Simulation summary

With rev-vdW-DF2//r2SCAN+rVV10, we obtain for the reaction I(g) → I(surface) on initially bare Si(111), with adatoms and rest atoms (2×2), after adsorbing 5.2 I per nm² (1.53 nm² cell) (remark: r2SCAN+rVV10 missed its lab check on metals; a rebuilt layer, which a real surface needn't reach) a mean ΔE<sub>rxn</sub> from zero up to this coverage of -2.93 eV.
Calculations on the RuF5* → RuF4* + F* step on CsCl-type RuSi(110) with Ru/Si termination and a N(CH3)2 precoverage of 3.1 nm⁻² (in-plane cell area 0.97 nm²) with rev-vdW-DF2 (remark: this method missed its lab check on clean surfaces' barriers; the saddle has no imaginary mode on a rigid slab) yield an apparent activation energy relative to the gas-phase reactant of -4.31 eV.
Calculations on a complex of the N self-interstitial and a B-on-Ga substitution (N<sub>i</sub>–B<sub>Ga</sub>) in GaN (charge 0, Cs symmetry, local vibrational mode: the 6th highest of 10, mostly of atoms other than the defect's N and B, in a phonon gap) with DFT-r2SCAN (remark: its lab check passed, but had no case like this) yield a vibrational frequency in the harmonic approximation of 481 1/cm, a mode wavenumber in the harmonic approximation (defect B as B-10 rather than B-11) of 483 1/cm and a harmonic frequency with ¹⁵N substituted for ¹⁴N at an N site 1.36 Å from the defect N atom of 476 1/cm.
Calculations on a Zn atom (bonded to 2 C, and to Ge of the surface) of intact adsorbed ZnEt2 on pristine Si<sub>0.5</sub>Ge<sub>0.5</sub>(100) with buckled dimers in a p(2×2) arrangement (surface coverage 0.82 nm⁻²) with r2SCAN ΔSCF on r2SCAN+rVV10 geometries (remark: not checked against measurements; one random arrangement of the alloy; at best metastable, as a reacted form is lower) yield a ΔE<sub>B</sub>(Zn 2p3/2) relative to Zn bonded to 2 C in gas-phase DEZ of -2.13 eV, an initial-state part of the Zn 2p3/2 shift (relative to Zn bonded to 2 C in gaseous ZnEt2) of 0.06 eV and a final-state (screening) part of the Zn 2p3/2 shift (relative to Zn bonded to 2 C in gaseous ZnEt2) of -2.19 eV.
Calculations on the reaction MoF5* + Si* → MoF4* + SiF* on Si-terminated tetragonal MoSi2(112) precovered with 16.9 Si per nm² (1.24 nm² cell) with harmonic transition-state theory on rev-vdW-DF2 (remark: this method missed its lab check on clean surfaces' barriers; the surface itself rearranges; the layer rearranges into a lower form than its reference; an adsorbed state may be short-lived; a ligand has nearly left the adsorbed molecule; the layer has a lower arrangement that the search missed; may be too fast, as any rise to the separated fragments isn't counted) yield a log10 of the site-normalized forward rate constant in s⁻¹ at unit coverages, 200 °C of 6.2, a log10 of the site-normalized forward rate constant in s⁻¹ at unit coverages, 300 °C of 7.2 and a log10 of the site-normalized forward rate constant in s⁻¹ at unit coverages, 400 °C of 8.0.
Calculations on interstitial C in Ni2Al3 (P-3m1) (most stable site, C taken from CH4 with release of H2) with r2SCAN+rVV10 on rescaled r2SCAN geometries (remark: not checked against measurements) yield a heat of solution without zero-point correction of 4.14 eV and a solution energy with zero-point vibrational energy (ZPVE) evaluated at the r2SCAN level of 3.58 eV.
Calculations on one triplet O2 molecule in amorphous TiO2 (at one cell's bottleneck, in a ring of 6 Ti and 6 O atoms, centred 1.53 Å from the nearest atom of the undisturbed glass, closest contact O to O 2.27 Å, at the transition state) with r2SCAN+rVV10 (remark: a learned potential made the glass; bonds of the glass change; the search can miss sites where the gas takes an electron or reacts; a lower path may be missing) yield a highest harmonic frequency of the guest (host atoms fixed) of 1380 1/cm, a 2nd highest harmonic vibrational wavenumber of the guest in the rigid glass of 330 1/cm, a 3rd largest harmonic wavenumber of the guest species with the host immobilized of 270 1/cm, a 4th highest harmonic frequency of the guest (host atoms fixed) of 260 1/cm and a 5th highest harmonic frequency of the guest (host atoms fixed) of 180 1/cm.
With PBEsol ΔSCF on r2SCAN+rVV10 geometries, we obtain for an O atom (in C4H11O2Si; bonded to C and Si; accepting an H bond from O) of the adsorbed product of the step O-Si(nPr)(OMe)2* + H2O → O-Si(nPr)(OH)(OMe)* + MeOH (earlier: Si(nPr)(OMe)3 binds at O-H and loses OMe as MeOH) on (101)-oriented α-cristobalite SiO<sub>2</sub> with a single-silanol surface concentration of 4.9 × 10¹⁴ cm⁻² (surface coverage 0.61 nm⁻²) (remark: not checked against measurements; the product may have lower forms) a core-level O 1s binding-energy shift (relative to O bonded to C and Si in gaseous Si(nPr)(OMe)3) of 0.28 eV.
Calculations on an ordered monolayer of the carboxylic acid C9H18O2 (R-COOH → RCOO* + H*, R = octyl, H* on a surface anion) on bare AlN(10-10) (3.24 molecules per nm², 1 per cell) with BEEF-vdW on rev-vdW-DF2 geometries (remark: this kind of calculation missed its lab check; such changes were mostly too negative) yield a coating-induced vacuum level shift without band bending of -1.46 eV.
Calculations on the recoil ejection of Mo from the surface of S/Mo(100) at a coverage of 5.1 atoms/nm² (surface-normal outward recoil, Mo with 9 Mo-Mo / 2 Mo-S bonds to the surface, 1.06 Å below the topmost atom, lateral cell 0.79 nm², 0 K) with r2SCAN+rVV10 on r2SCAN geometries (remark: the same calculation in r2SCAN missed its lab check on differences between elements' cohesive energies) yield an energy cost of removing a neutral molybdenum atom with all atomic positions fixed of 6.84 eV.
Calculations on an In atom (bonded to 6 O at 2.06 to 2.45 Å) in amorphous In-Ga-Zn oxide (In:Ga:Zn = 1:4:1) (defect-free, quenched sample 7) with HSE06 on r2SCAN geometries (remark: such values missed their lab check, which had only other elements; a learned potential made the glass) yield a C_Q(¹¹⁵In) of 261 MHz.
Calculations on an ordered monolayer of the silanetriol C11H26O3Si (O-H* + R-Si(OH)3 → O-Si(OH)2R* + H2O, R = undecyl) on hexagonal 4H-SiC(0001) with one OH per top-layer Si (molecular coverage 3.49 nm⁻², 2 per periodic cell) with rev-vdW-DF2 (remark: this kind of calculation missed its lab check; on the hexagonally stacked one of this polytype's two terraces; such changes were mostly too negative; the silanes aren't cross-linked; the uncoated slab has two close forms, which differ in work function) yield a coating-induced vacuum level shift without band bending of 0.52 eV.
Calculations on an I interstitial (I<sub>i</sub>) in HfN (Fm-3m) (energetically most favorable site, I dislodges N and takes its place, 6 Hf and 12 N around I, host N moved off regular sites, for HI decomposing to dissolved I and free H<sub>2</sub>) with PBEsol on rescaled r2SCAN geometries (remark: not checked against measurements; the lowest interstitial has a host atom off its site, which may take a high barrier to reach; the small cell strains the interstitial, raising its energy) yield a heat of solution without zero-point correction of 14.01 eV and a solution energy with zero-point vibrational energy (ZPVE) evaluated at the r2SCAN level of 14.04 eV.
With transition-state theory with Eckart tunneling on ωB97M-V//ωB97X-D3(BJ), we obtain for the vapor-phase conversion of Ru(CH<sub>3</sub>)<sub>2</sub>Cl<sub>2</sub> and Al(CH<sub>3</sub>)<sub>3</sub> into Ru(CH<sub>3</sub>)<sub>3</sub>Cl and Al(CH<sub>3</sub>)<sub>2</sub>Cl by exchange of ligands (remark: not checked against measurements; in ωB97M-V at 300 °C it's limited by collisions, so only an upper bound; needs a change of spin, so may be far slower; overstated, as the saddle lies below the reactants) a log_10 P<sub>r</sub> (reaction probability per collision, triplet path, HPL, 100 °C) of 0.0, a log_10 P<sub>r</sub> (reaction probability per collision, triplet path, HPL, 200 °C) of 0.0, a log_10 P<sub>r</sub> (reaction probability per collision, triplet path, HPL, 300 °C) of 0.0 and a log_10 P<sub>r</sub> (reaction probability per collision, triplet path, HPL, 400 °C) of -0.3.
Calculations on an O atom (bonded to 2 In and 1 Zn; 3.62 Å from the defect) at interstitial H (charge -1; as H on metal; nearest metals In at 1.8 Å, In at 2.2 Å, Ga at 3.0 Å, Zn at 3.6 Å and In at 3.7 Å) in amorphous In-Ga-Zn-O (In:Ga:Zn = 3:2:1) with DFT-r2SCAN (remark: not checked against measurements; a learned potential made the glass; usually not the lowest form at this charge; includes a lasting rearrangement of the glass; without the cell's charged background, about 0.2 eV higher per unit of positive charge; with the core hole its sign may differ) yield an O 1s binding energy shift in the initial-state approximation, relative to the O mean in the pristine film of -0.20 eV and a change in the atom's initial-state O 1s binding energy on introducing the defect of 0.02 eV.
With LAK on r2SCAN geometries, we obtain for an O atom (bonded to 3 In; to 4 In without the defect; 1.37 Å from the defect) at interstitial H (charge -1; as a hydroxyl; nearest metals Zn at 2.4 Å, In at 2.6 Å, In at 2.6 Å, In at 2.7 Å and In at 2.9 Å) in a-InZnO (In:Zn = 5:1) (remark: such values missed their lab check; a learned potential made the glass; metals trap two of the electrons, and in HSE06 such forms are almost never as stable as charge +1; includes a lasting rearrangement of the glass) a ¹⁷O quadrupolar coupling constant C_Q of 3.33 MHz.
With PBEsol on r2SCAN geometries, we obtain for an Ir-on-N substitution (IrN) in Ta<sub>2</sub>N (P-31m) (lowest of the nonequivalent sites, elemental-reference or zero-vacancy-energy bounds for the rich limits, equilibrium with other compounds disregarded) (remark: not checked against measurements) an Ir impurity formation energy in the Ta-rich limit, referenced to bulk Ir of 4.33 eV and an Ir impurity formation energy in the N-rich limit, referenced to bulk Ir of 7.50 eV.
Calculations on polar orthorhombic (Pca21) ZrO<sub>2</sub> with Y on 12.5% of the cation sites and compensating vacancies on 3.12% of the O sites ((001) epitaxial film, 0% biaxial strain, alloy modeled by one Zr<sub>28</sub>Y<sub>4</sub>O<sub>62</sub> SQS) with r2SCAN+rVV10 (remark: a more distorted form of the stress-free polar phase is lower) yield a density (ρ) of 5.831 g cm⁻³ and an effective frequency of the polar phonons of 287 1/cm.
Calculations on reacted SiMeCl3 (split into CH3Cl2Si (on O and Zr) and Cl (on Zr)) on bare m-ZrO<sub>2</sub>(-111) surface (surface coverage 0.75 nm⁻²) with r2SCAN on r2SCAN+rVV10 geometries (remark: other products may be lower) yield a change in the vacuum energy level from the adsorbate-free to the adsorbate-covered surface of -0.22 eV.
Calculations on the displacement of 2 H<sub>2</sub>O from [Co(C<sub>2</sub>H<sub>4</sub>NO<sub>2</sub>)(H<sub>2</sub>O)<sub>4</sub>]²⁺(aq) by C<sub>2</sub>H<sub>4</sub>NO<sub>2</sub>⁻(aq) to form [Co(C<sub>2</sub>H<sub>4</sub>NO<sub>2</sub>)<sub>2</sub>(H<sub>2</sub>O)<sub>2</sub>]⁺(aq) (ligand, in any protonation state: glycinate) with r2SCAN-D4/SMD//B3LYP-D4 with no outer waters (remark: the same calculation in ωB97M-V/SMD missed its lab check; the method's mean absolute error on like measurements is 10.1 log units) yield a log10 of the association constant at 25 °C of 25.0.
With r2SCAN ΔSCF on r2SCAN+rVV10 geometries, we obtain for a C atom (in C2H5Zn; bonded to 3 H and C) of the adsorbed product of the step ZnEt2 → ZnEt* + Et* on bare Pt(111) surface (surface coverage 0.94 nm⁻²) (remark: not checked against measurements; the program warned about the relaxation's electronic state; the product may have lower forms) a C 1s core-level shift vs. C bonded to 3 H and C in gaseous DEZ (adsorbate-free surface work function added) of -0.92 eV, an initial-state part of the C 1s shift (relative to C bonded to 3 H and C in gaseous ZnEt2, after adding the adsorbate-free surface's work function) of 0.91 eV and a final-state (screening) part of the C 1s shift (relative to C bonded to 3 H and C in gaseous ZnEt2, after adding the adsorbate-free surface's work function) of -1.83 eV.
With r2SCAN+rVV10, we obtain for a Pca2_1 Hf<sub>0.5</sub>Zr<sub>0.5</sub>O<sub>2</sub>(111) ferroelectric capacitor with Ir(111) electrodes under short-circuit boundary conditions (6 cation planes thick, ordered alloy, fcc Ir strained to fit the film, abrupt single-domain model, polarization counted from cubic fluorite, with 1 O removed for each outermost cation at its top interface, polarized away from the top interface, at the interface that the polarization points toward) (remark: not checked against measurements) a surface density of contacts between the film's Hf and the electrode's Ir of 13.3 per nm², a d<sub>min</sub>(Hf_film–Ir_electrode) of 2.92 Å and an average Hf(film)–Ir(electrode) bond length of 3.25 Å.
Calculations on an Ag interstitial (Ag<sub>i</sub>) in α-Ga<sub>2</sub>O<sub>3</sub> with DFT-r2SCAN (remark: the spin is unsure; a lower state may be missing; the guest may have taken a host atom's site) yield a no. of unpaired electrons for defect charge +5 of 0.0.
Calculations on a Cl atom (bonded to 4 Ta of the surface) of reacted TaCl5 (split into Cl3Ta (on Ta) and 2 × Cl (on Ta)) on bare Ta(110) (coverage 0.81 per nm²) with r2SCAN ΔSCF on r2SCAN+rVV10 geometries (remark: its lab check passed, but had no case like this; other products may be lower) yield a BE(Cl 2p3/2) relative to the Fermi edge with single-line experimental calibration of 199.88 eV.